{"compound": "La2H5", "space_group": "I41/amd", "method": "r²SCAN", "La 5d contribution to N(E_F) in states per eV per La atom": 0.45, "La 4f contribution to N(E_F) in states per eV per La atom": 0.083, "H 1s contribution to N(E_F) in states per eV per H atom": 0.007}
{"compound": "Sc6Rh2Ag", "space_group": "Immm", "method": "r²SCAN", "Sc 3d contribution to N(E_F) in states per eV per Sc atom": 1.15, "Rh 4d contribution to N(E_F) in states per eV per Rh atom": 0.22, "Ag 4d contribution to N(E_F) in states per eV per Ag atom": 0.089}
{"compound": "Mg2NiCu5", "space_group": "P4/mmm", "method": "r²SCAN", "Ni 3d contribution to N(E_F) in states per eV per Ni atom": 0.69, "Cu 3d contribution to N(E_F) in states per eV per Cu atom": 0.088}
{"compound": "Ta4GaC2As", "space_group": "P-6m2", "method": "r²SCAN", "Ta 5d contribution to N(E_F) in states per eV per Ta atom": 0.43, "Ga 4s contribution to N(E_F) in states per eV per Ga atom": 0.018, "Ga 4p contribution to N(E_F) in states per eV per Ga atom": 0.16, "C 2p contribution to N(E_F) in states per eV per C atom": 0.066, "As 4s contribution to N(E_F) in states per eV per As atom": 0.021, "As 4p contribution to N(E_F) in states per eV per As atom": 0.10}
{"compound": "BaAgSe2", "space_group": "P4/mmm", "method": "r2SCAN+rVV10", "Ag 4d contribution to N(E_F) in states per eV per Ag atom": 0.099, "Ba 5d contribution to N(E_F) in states per eV per Ba atom": 0.041, "Se 4p contribution to N(E_F) in states per eV per Se atom": 0.49}
{"compound": "Y2Co2Ag", "space_group": "Cmmm", "method": "r²SCAN", "Y 4d contribution to N(E_F) in states per eV per Y atom": 0.45, "Co 3d contribution to N(E_F) in states per eV per Co atom": 0.21, "Ag 4d contribution to N(E_F) in states per eV per Ag atom": 0.028}
{"compound": "Na4Pt3", "space_group": "P6/mmm", "method": "r²SCAN", "Pt 5d contribution to N(E_F) in states per eV per Pt atom": 0.35}
{"compound": "Sb3TeSe6", "space_group": "P21/m", "method": "r2SCAN+rVV10", "Sb 5s contribution to N(E_F) in states per eV per Sb atom": 0.003, "Sb 5p contribution to N(E_F) in states per eV per Sb atom": 0.068, "Te 5s contribution to N(E_F) in states per eV per Te atom": 0.013, "Te 5p contribution to N(E_F) in states per eV per Te atom": 0.26, "Se 4p contribution to N(E_F) in states per eV per Se atom": 0.047}
{"compound": "Sr5Al5Ge", "space_group": "P-6m2", "method": "r²SCAN", "Sr 4d contribution to N(E_F) in states per eV per Sr atom": 0.32, "Al 3p contribution to N(E_F) in states per eV per Al atom": 0.34, "Ge 4s contribution to N(E_F) in states per eV per Ge atom": 0.010, "Ge 4p contribution to N(E_F) in states per eV per Ge atom": 0.44}
{"compound": "Ni4IrPt4", "space_group": "I4/mmm", "method": "r²SCAN", "Ni 3d contribution to N(E_F) in states per eV per Ni atom": 1.07, "Ir 5d contribution to N(E_F) in states per eV per Ir atom": 0.90, "Pt 5d contribution to N(E_F) in states per eV per Pt atom": 0.57}
{"compound": "Ca5In2Ga2", "space_group": "Cmce", "method": "r²SCAN", "Ca 3d contribution to N(E_F) in states per eV per Ca atom": 0.34, "In 5s contribution to N(E_F) in states per eV per In atom": 0.036, "In 5p contribution to N(E_F) in states per eV per In atom": 0.66, "Ga 4s contribution to N(E_F) in states per eV per Ga atom": 0.011, "Ga 4p contribution to N(E_F) in states per eV per Ga atom": 0.60}
{"compound": "ScMg2Pd2Zn2", "space_group": "C2/m", "method": "r²SCAN", "Sc 3d contribution to N(E_F) in states per eV per Sc atom": 0.93, "Pd 4d contribution to N(E_F) in states per eV per Pd atom": 0.18, "Zn 3d contribution to N(E_F) in states per eV per Zn atom": 0.005}